r2SCAN predicts that tetragonal Zr2AgAu (#99) has an average Bader volume per Zr atom of 17.4 Å^3, an average Bader volume per Ag atom of 20.3 Å^3 and an average Bader volume per Au atom of 23.5 Å^3.
r2SCAN+rVV10 gives monoclinic Ba2InBiO (#11) a stiffness coefficient c46 of 2.4 GPa.
r2SCAN predicts that rhombohedral NaPaN2 (#166) has a mean atomic volume of 15.6 A^3/atom.
HSE06 predicts that orthorhombic C2O2N2Br2 (#19) has a calculated smallest valence-to-conduction band separation at the same k-point of 4.14 eV and a calculated band gap including spin-orbit coupling of 4.13 eV.
r2SCAN+U gives C2/c ferrous metasilicate clinopyroxene a stiffness coefficient c46 of 2.4 GPa.
r2SCAN gives orthorhombic Sc2NiPt2Zn (#72) an Im ε_inter at ħω = 0.5 eV of 61, an Im ε_inter at ħω = 0.75 eV of 70, an Im ε_inter at ħω = 1 eV of 49, an Im ε_inter at ħω = 1.25 eV of 31, an Im ε_inter at ħω = 1.5 eV of 33 and an Im ε_inter at ħω = 2 eV of 23.
r2SCAN predicts that hcp indium has a dNN(In–In) of 3.33 angstrom.
r2SCAN gives monoclinic Li2PbRh2O6 (#12) an O 2p electron count per atom (filled states) of 4.9 and an occupied O 2p band centre relative to the VBM of -3.92 eV.
r2SCAN gives tetragonal Ta3W2Ir (#123) a mean atomic volume of 16.6 A^3/atom.
r2SCAN+rVV10 predicts that trigonal CsTlCdCl6 (#149) has a NN Tl–Cl separation of 2.60 angstrom, a NN Cd–Cl separation of 2.63 angstrom and a NN Cs–Cl separation of 3.43 angstrom.
r2SCAN gives orthorhombic Sr3Ag2Sn3 (#63) an Ag 4d electron count per atom (filled states) of 9.8, a normalized first moment of the occupied Ag 4d projected density of states about EF of -4.77 eV, a Sn 5s electron count per atom (filled states) of 1.6, a normalized first moment of the occupied Sn 5s projected density of states about EF of -7.02 eV, a Sn 5p electron count per atom (filled states) of 3.6 and a normalized first moment of the occupied Sn 5p projected density of states about EF of -1.63 eV.
r2SCAN+rVV10 gives monoclinic C16H12I2MnN8 (#15) an average net Bader charge per Mn atom of 1.37 e, an average net Bader charge per C atom of 0.56 e, an average net Bader charge per N atom of -1.30 e, an average net Bader charge per H atom of 0.12 e and an average net Bader charge per I atom of -0.66 e.
r2SCAN predicts that Ca4Cu2Ga3 (C2/m) has a color coordinate L* of 83, a CIE a* of -1, a b* of 11 and a chroma C* of 11.
r2SCAN predicts that LaPd5InP2 (P4/mmm) has a principal EFG component Vzz at the La site of -4.43 ×10²¹ V/m², an EFG asymmetry (La) of 0.00, an absolute value of eQV_zz/h at the lanthanum nucleus of 22.1 MHz, a highest-frequency La NQR line of 4.73 MHz, a principal EFG component Vzz at the In site of 0.47 ×10²¹ V/m² and an EFG asymmetry (In) of 0.00.
r2SCAN+rVV10 gives monoclinic Cs2CeCu2Se4 (#12) a ΔE(VB1–VB2) of 0.05 eV.
r2SCAN+U+rVV10 predicts that RbAgMoCl6 (P312) has a fully spin-polarised energy range at the top of the valence band of 0.20 eV and a spin splitting between the conduction band edges of 1.74 eV.